Simulation summary

Zr3NbPd2, (110)-oriented film, ~10 Å thick ({110} of the parent cubic lattice) by HISS => work function φ 4.0 eV
Ga3AlBAs5 [Cm], (010) surface, 5.8 Å film by r2SCAN+D3(BJ) => ionization potential (IP) 5.3 eV